{"formula": "Si(111), with one CH3 on each top Si atom", "case": "one impact of a neutral 50 eV Ar atom, incident along the normal, aimed at a point 0.1 Å from the highest Si atom, on a line that passes 0.96 Å from H 2.3 Å above the top and 0.99 Å from H 2.3 Å above the top, slab at 0 K", "xc": "r2SCAN meta-GGA", "remark": "not checked against measurements; a longer run might end differently; one trajectory, not a mean", "lasting energy change (of the relaxed slab holding the Ar and whatever left it, at rest, over the untouched slab and the free projectile) [eV]": 12.33}